PBE0-D3(BJ)//ωB97X-D3(BJ) run on gas-phase ion-pair formation e⁻ + SiMe3(OEt) → SiMe3⁺ + OEt⁻ + e⁻ (remark: not checked against measurements) finished: thermodynamic threshold energy at 0 K = 9.49 eV
r²SCAN+rVV10 run on a parallel bilayer of H-MoTe2 in AbA BcB stacking, sites lettered from the bottom, anions in capitals, doped by two symmetric gates, carriers at 300 K, atoms held fixed (remark: not checked against measurements; rough if the carriers fill a light pocket) finished: EF − EV at p = 3×10¹³ cm⁻² = -1 meV, EF − EV at p = 1×10¹³ cm⁻² = 28 meV, EF − EV at p = 0.3×10¹³ cm⁻² = 57 meV, μ − E_CBM at an areal electron density of 0.3×10¹³ cm⁻² = -54 meV, μ − E_CBM at an areal electron density of 1×10¹³ cm⁻² = -26 meV, μ − E_CBM at an areal electron density of 3×10¹³ cm⁻² = 0 meV
r²SCAN+rVV10//rev-vdW-DF2 run on loss of one O atom from adsorbed OSiO to the surface, forming SiO* and O*, on Si-terminated NiSi2(111) (remark: the same calculation in rev-vdW-DF2 missed its lab check) finished: reaction barrier measured from the adsorbed reactant = 2.28 eV
DFT-r2SCAN run on wurtzite AlN with Mg on 8.33% of the cation sites and V on 4.17% of the cation sites, stress-free, one quasi-random Al42Mg4V2N48 cell finished: c-axis longitudinal speed of sound under open-circuit conditions = 10.54 km/s